First-principles data

Crystal  Space group  Case  Functional  Remark  Result
tetragonal AgInS2(110)  -  -  r²SCAN+rVV10  -  ionization potential 6.1 eV
AlOsRu6Ti6(11-26)  R-3m  -  r²SCAN  -  E_surf 3.1 J/m²
Hf12Mo4N24Sc7Zr  C2  -  r²SCAN  -  bulk modulus B 265 GPa
Bi2O2(C4O4)  C2/m  neutral O vacancy  r²SCAN+rVV10  -  change in net spin moment caused by a single vacancy 0.00 μB
MgNb2O6  I4_1/amd  ion: O, by: vacancy, directions: 1  HSE06 (on a learned potential's structures, which DFT didn't relax again where its forces were small, with any size correction from that potential's own relaxations, and in HSE06's lattice)  here with no correction for the supercell's size  O vacancy migration barrier along the lowest-energy path (HSE06) 0.33 eV
AgAl3Au2Ti3  Cmcm  -  r²SCAN  -  cell volume per atom 16 A^3/atom
OsSc2(331)  Fd-3m  -  r²SCAN  -  E_surf 1.6 J/m²
GaGeNb(113)  Fdd2  -  r²SCAN  -  E_surf 1.7 J/m²
Ag4Mg3O8Te  R-3m  -  r²SCANh  -  magnetic moment 0.0 μ_B/atom
BaAl2Sn2  Pnma  -  r²SCAN  -  magnetic moment 0.0 μ_B/atom
BaCu4SSe2  Cmcm  -  r²SCAN  -  mass per unit volume 6.24 g cm⁻³; energy relative to competing phases 28 meV per atom; atomization energy per atom 3.92 eV/atom
Mg2OTe  P4/nmm  -  HSE  -  calculated VBM–CBM gap 2.6 eV